| Crystal | Case | Theory | Remark | Stable charge state across the a-InGaZn<sub>4</sub>O<sub>7</sub> band gap [e] |
|---|---|---|---|---|
| interstitial F near the interface of amorphous HfO2 on amorphous InGaZn4O7 | 1.9 Å into the amorphous InGaZn4O7 from interface 1, bonded to 2 Zn at charge -1 | HISS | one site in one model; shallow levels aren't counted; includes a wider rearrangement of the stack; the defect moves or rebonds away from this site | -1 |